First-principles data

At the r2SCAN level, Al2BeGeO6 (Pna21, orthorhombic) shows a mass density of 4.51 g cm⁻³ and a crystal binding energy relative to isolated atoms of 6.00 eV atom⁻¹.